- Pd₂SnGe (P2₁/m, #11): r²SCAN net spin moment 0.00 μB/atom
- SrBeF₄ (I4₁/amd, #141): r²SCAN net spin moment 0.00 μB/atom
- NiTi₁₁O₂₄ (Cmmm, #65): r2SCAN+U net spin moment 0.00 μB/atom
- LiSbSeS (Cc, #9): r2SCAN+rVV10 net spin moment 0.00 μB/atom